Simulation summary

formula; space group; case; method; remark; result; measured
Cu6V2S4TeSe3; Cm; -0.5% biaxial strain in the (001) plane; PBEsol; doubtful; mean electron mass 1.47 electron masses; -
tetragonal PtSnS4; P-4m2, No. 115; ε_[001] = +3%, uniaxial; r2SCANh; -; theoretical smallest direct gap 2.416 eV; -
hexagonal Ga4SbN3; P6_3mc, No. 186; -; r2SCAN; -; "shear modulus (Hill average) 52.33 GPa; Young's modulus (Hill average) 136.7 GPa; elastic constant C11 161.5 GPa; elastic constant C12 85.59 GPa; elastic constant C13 81.02 GPa; elastic constant C33 257.1 GPa"; -
c-TiS2; -; applied [001]–[110] shear of +3.38%; GFN1-xTB (tight binding); -; theoretical band gap 0.18 eV; unstrained TiS2 (C6, P-3m1): optical gap = 0.7 eV (298 K, Ti1+xS2, x near 0)
orthorhombic Sc2S3; Fddd, No. 70; at 1 gigapascals; HSE06; -; "lattice constant a 7.373 Å; lattice constant b 10.36 Å; lattice constant c 21.99 Å; density 2.945 g/cm³; mean distance to the nearest neighbour 2.550 Å; shortest distance from Sc to its first shell of neighbours 2.546 Å"; Sc2S3 (Fddd) at ambient pressure: density = 2.91 g/cm³
trigonal ordered Cd0.5Zn0.5Se0.875Te0.125; P3m1, No. 156; -; Stillinger-Weber (force field); -; volume 25.7 Å³ per atom; -
TiGeSeTe3; Cmc21; on the lattice of ZrGeSeTe3; rev-vdW-DF2; -; theoretical band gap 0.24 eV; -
monoclinic ordered ScGa2Al0.5In0.5O6; C2, No. 5; under uniaxial strain of +2% in the [100] direction, other dimensions fixed; PET-OMat-S (machine-learned potential); -; "energy relative to the unstrained cell 3.120 meV/atom; uniaxial stress, positive in tension 4.239 GPa"; -
monoclinic Zn2CdMg3S6; Cm, No. 8; -; PBEsol; -; mean electron mass 0.21 electron masses; -
rhombohedral MoSbF6; R-3, No. 148; at the lattice parameters of MoBiF6; WC; -; largest spin moment on one atom 1.689 μB; -
orthorhombic SiSe; Cmc2_1, No. 36; -; MACE-MPA-0 (machine-learned potential); doubtful: it includes the strain energy of another functional's geometry; energy of formation -0.27 eV per atom; -
monoclinic CdLi4N2; C2/m, No. 12; ε_biax = +2.4% in the (0001) plane, all other strains zero; r2SCAN; doubtful; mean electron mass 0.62 electron masses; -
trigonal Re7V2; P-3m1, No. 164; ε_biax = -2.4% in the (0001) plane, all other strains zero; PBEsol; -; "density of states within about 0.2 eV of the Fermi level 0.757 states/eV per atom; energy relative to the unstrained cell 44.17 meV/atom; mean in-plane stress, positive in tension -22.07 GPa"; -
tetragonal CS2; P4_2/mnm, No. 136; -; rVV10; -; volume 25.8 Å³ per atom; -
cubic LaMg2Ba; Fm-3m, No. 225; -; r2SCAN; -; lowest optical phonon at the zone centre (negative if imaginary) 89.06 cm⁻¹; -
monoclinic Zn2Al2Au2Sc3; Cm, No. 8; -; PBEsol; -; elastic Debye temperature 341.5 K; -